Simulation summary

- ordered GaSb0.75As0.25 (P-43m): hybrid DFT (HSE06) theoretical E_g^dir 0.71 eV; vs experiment: GaSb0.75As0.25 (alloy, F-43m): band gap 0.68 eV (polycrystal, 300 K, optical)
- LiMgNb6O11Sc (P3m1): hybrid DFT (HSE06) theoretical E_g^dir 1.55 eV
- FeMnO4Y (P21/c): DFT (r2SCAN) theoretical E_g^dir 0.48 eV
- DyS2Tl (R-3m): hybrid DFT (HSE06) (remark: 4f levels left out) theoretical E_g^dir 3.21 eV, theoretical band gap with SOC 1.93 eV
- As12Ca3Ge6K5Li (P-62m): hybrid DFT (HSE06) theoretical E_g^dir 0.29 eV
- BaGa4O7 (C2/c): hybrid DFT (HSE06) theoretical E_g^dir 4.25 eV, theoretical band gap with SOC 4.25 eV
- Ac2NaO6Sb (P21/c): hybrid DFT (HSE06) theoretical E_g^dir 5.60 eV, theoretical band gap with SOC 5.29 eV
- As4BaLa4S (I4/mmm): r2SCAN+rVV10 theoretical E_g^dir 0.19 eV, theoretical band gap with SOC 0.00 eV
- Na2Se3Zr (C2/m): hybrid DFT (HSE06) theoretical E_g^dir 2.32 eV, theoretical band gap with SOC 2.01 eV, density 4.30 g cm⁻³, E_hull (compound itself excluded from the hull) -90 meV per atom
- Al4Bi4Ca7O7 (C2/c): DFT (r2SCAN) theoretical E_g^dir 1.65 eV
- Al11O18Rb3 (P-3m1): hybrid DFT (HSE06) theoretical E_g^dir 5.21 eV
- P2Te3 (P21/c): HSE06+D3 theoretical E_g^dir 1.27 eV, theoretical band gap with SOC 1.09 eV, density 5.60 g cm⁻³, E_hull (compound itself excluded from the hull) 135 meV per atom
- HfO4Sn2 (P21/c): hybrid DFT (HSE06) theoretical E_g^dir 1.39 eV
- Ra2PoO4 (I4/mmm): hybrid DFT (HSE06) theoretical E_g^dir 0.95 eV, theoretical band gap with SOC 0.19 eV
- pseudowollastonite-type O3SiSr: hybrid DFT (HSE06) theoretical E_g^dir 6.48 eV, theoretical band gap with SOC 6.42 eV
- S3Sr2Zn (Pnma): hybrid DFT (HSE06) theoretical E_g^dir 3.38 eV, theoretical band gap with SOC 3.36 eV, density 3.93 g cm⁻³, E_hull (compound itself excluded from the hull) 43 meV per atom